DFT results

With rev-vdW-DF2, we obtain for CH3C(O)CC(CH3)O adsorbed on NiAl(110) exposing both Al and Ni atoms a shortest adsorbate-to-substrate O–Al bond distance of 1.84 angstrom, a shortest adsorbate-to-substrate C–Ni bond distance of 1.98 angstrom, a d_max(C-C) within the adsorbate of 1.51 angstrom and a d_C–O of the adsorbed species of 1.30 angstrom.